Computed values

1. magnesium orthotitanate [#139]: r2SCAN formation energy -2.75 eV per atom [measured: Mg2TiO4 (Fd-3m): formation enthalpy -2165 kJ/mol (298 K)]